Calculated properties

- CCHCH₂CCCHCHC* → CHCHCCCH₂CHC* + C* on Ir(111): rev-vdW-DF2 breaking C–C bond length in the transition state 2.13 Å, magnitude of the imaginary vibrational wavenumber at the saddle point, slab kept rigid 213 cm^-1, q_ads(TS), net Bader charge -1.02 e, change in forward activation energy on including zero-point energy -0.09 eV
- CCC(C)O* dissociation into CCO* and C2* on Mo(321): rev-vdW-DF2 breaking C–C bond length in the transition state 1.87 Å, magnitude of the imaginary vibrational wavenumber at the saddle point, slab kept rigid 379 cm^-1, q_ads(TS), net Bader charge -2.85 e, change in forward activation energy on including zero-point energy -0.05 eV